At the LAK with a full core hole on r2SCAN geometries level, an O atom (neighbours Ga at 1.87 Å (which has 4 O), Ga at 1.89 Å (4 O), Zn at 1.96 Å (4 O)) in low-density amorphous InGaZnO₄ (5.24 g/cm³) (sample 2, generated by quenching, no defect introduced, smeared by 1 eV, energy axis anchored to the peak position measured for ZnO) (remark: such values missed their lab check; a learned potential made the glass) shows a leading-edge position of the O K-edge XAS at σ_abs = 0.25 Mb of 532.39 eV, a center of mass of the O K-edge XAS spectrum between 528 and 548 eV of 539.02 eV, a position of the 1st of 3 absorption peaks at the O K edge of 534.0 eV, an O K-edge NEXAFS peak energy (2nd peak out of 3) of 539.6 eV and an energy of the 3rd of 3 absorption maxima at the oxygen K edge of 542.1 eV.

At the r2SCAN+rVV10 level, InMe3 adsorbed on GaN(0001), with NH2 on three in four of the top Ga atoms and NH3 on the rest (adsorbed without dissociation, 0.95/nm²) (remark: not checked against measurements; the slab has an unscreened polarization field) shows an energy of adsorption, negative when adsorption is favorable of -0.89 eV.

According to r2SCAN on r2SCAN+rVV10 geometries, an F atom (in a molecule with no bond to the surface; bonded to Cl; F-Cl 1.66 Å) of intact adsorbed ClF3 on Ir(111) with a quarter monolayer of O adsorbed at fcc hollows in a (2×2) pattern (surface coverage 0.98 nm⁻²) (remark: partly dissociated, with a bond stretched by over 18%; at best metastable, as a reacted form is lower) has a Bader atomic charge q(F) in the electronic ground state of -0.40 e.

According to HSE06 on r2SCAN+rVV10 geometries, zinc- and zirconium-codoped wurtzite GaN, with 16.7% and 16.7% of cation sites occupied, respectively (unstressed, disorder represented by a single Ga₃₂Zn₈Zr₈N₄₈ quasirandom cell) (remark: this method missed its lab check) has a calculated E_gap (counting any defect levels) of 2.59 eV.

At the PBE0-D3(BJ)//ωB97X-D3(BJ) level, the gas-phase ion-pair formation e⁻ + GeCpMe3 → GeCpMe2⁺ + CH3⁻ + e⁻ (remark: not checked against measurements) shows a thermochemical threshold at 0 K of 9.06 eV.

At the rev-vdW-DF2 level, the reaction Ru(CH3NC(CH3)NCH2)(Me-amd)* → Ru(Me-amd)* + CH3NC(CH3)NCH2* on Al-terminated RuAl(100) (Me-amd: N,N'-dimethylacetamidinate) (remark: this method missed its lab check; the barrier may be far too high, as the path may not begin at the reactant's lowest pose) shows an intrinsic activation energy of the surface step, from the adsorbed reactant of 1.44 eV.

At the r2SCAN+rVV10 level, perovskite-structured LaScO₃ (film orientation: (001), biaxial strain: +3%, SG: P21/m) (remark: not checked against measurements) shows a total-energy difference (strained minus stress-free cell) of 107.7 meV per formula unit and an average biaxial stress (+ tensile, − compressive) of 8.3 GPa.

At the PBEsol level, Mg at the Σ9 (114)[1-10] symmetric tilt grain boundary in bcc Mo (one solute atom per 0.84 nm²) (remark: the same calculation in r2SCAN missed its lab check) shows a minimum segregation energy over all sites, relative to a substitutional site in bulk Mo (negative if bound) of -1.06 eV.

At the r2SCAN+rVV10 on rev-vdW-DF2 geometries level, an ordered monolayer of the sulfonic acid C6H6O3S (R-SO3H → RSO3* + H*, R = phenyl, H* on a surface anion) on bare α-Al2O3(0001) (2.56 molecules per nm², 1 per cell) (remark: not checked against measurements) shows a SAM formation energy per molecule vs the unfunctionalized surface and gas-phase precursor (negative if exothermic) of -3.44 eV.

At the rev-vdW-DF2//r2SCAN+rVV10 level, the reaction Ti* + 4 F* + 3 Hhfac(g) → Ti vacancy + TiF(hfac)3(g) + 3 HF(g) at a top Ti atom (originally bonded to 4 O and 2 F) on fluorinated anatase TiO₂(101), with 10.3 F per nm² (simulation cell with a 1.16 nm² cross-section parallel to the surface) (remark: r2SCAN+rVV10 missed its lab check on which materials etch; the last uptake includes an O atom's return to its site) shows a total reaction energy per atom removed of 3.53 eV.

At the LAK with a full core hole on r2SCAN geometries level, an O atom (neighbours In at 2.13 Å (which has 5 O), In at 2.16 Å (5 O), Ga at 2.20 Å (5 O), In at 2.33 Å (5 O); 2.44 Å from the defect) at an O vacancy (charge +2; the missing O was bonded to 4 In; nearest metals In at 2.1 Å, In at 2.5 Å, In at 2.6 Å, In at 2.7 Å and Zn at 3.6 Å) in a-InGaZnO (In:Ga:Zn = 2:1:1) (broadening width 1 eV, energies corrected to reproduce the experimental peak in ZnO) (remark: not checked against measurements; a learned potential made the glass) shows an O K-edge absorption intensity at the top of peak 1 of 3 (as a cross section) of 0.99 Mb, an O K-edge XAS intensity at the top of peak 2 of 3 (as a cross section) of 0.50 Mb and an O K-edge absorption cross section at the 3rd of 3 peaks of 0.68 Mb.

According to rev-vdW-DF2 on r2SCAN+rVV10 geometries, one Sb atom on a freestanding ML h-BN membrane with a tetra-vacancy (B site and its three nearest-neighbour sites empty) (remark: the same calculation in r2SCAN+rVV10 missed its lab check) has a binding strength at the deepest site, measured from the isolated atom (positive if bound) of 1.71 eV, a saddle-point energy for passing through, measured from the free-atom limit of 0.86 eV, an energy change from an adatom on the pristine sheet to the most stable site of -1.54 eV and an energy difference between the penetration transition state and an adatom on the pristine sheet, positive if the transition state is higher of 1.03 eV.

According to RPBE on r2SCAN+rVV10 geometries, individual Hf atom on a free-standing 1H-WS₂ monolayer in which O occupies one S site of the upper S plane (remark: the same calculation in r2SCAN+rVV10 missed its lab check; a lower state that displaces an atom of the sheet isn't counted) has a binding strength at the deepest site, measured from the isolated atom (positive if bound) of 2.70 eV and an energy change from an adatom on the pristine sheet to the most stable site of -1.37 eV.

According to r2SCAN-D4//ωB97X-D3(BJ), the formation of RuO₂(OH)₂ from RuO₄ and H₂ via gas-phase addition (remark: not checked against measurements) has a reaction enthalpy ΔHr (298 K) of -157.4 kJ/mol.

According to r2SCAN+rVV10 on rescaled rev-vdW-DF2 geometries, one N atom filling a single W vacancy 1.2 Å beneath the Si-terminated (112) facet of tetragonal-phase WSi₂ (N moves off-site on relaxation) (remark: the same calculation in rev-vdW-DF2 missed its lab check on pure metals) has a substitutional incorporation energy (N source: gaseous NH₃ minus 3/2 H₂, W sink: crystalline W) of 2.59 eV and a segregation energy E_seg with respect to the same type of site at a depth of 5.1 Å (negative if this site is favoured) of -2.17 eV.

At the rev-vdW-DF2 level, the bond-breaking step that turns adsorbed SiClF into adsorbed SiF plus chlorine adatom on Co/Si-terminated CoSi(100) (remark: not checked against measurements) shows a reaction energy for separately adsorbed reactants and products of 0.17 eV.